formula  space group  method  remark  mixing enthalpy with respect to Fm-3m Sr2Ir and Fm-3m Sr2Ru [meV/atom]
Sr4IrRu  P4/mmm  OFR2  doubtful: the cell and its end members may not have kept one structure  -3.957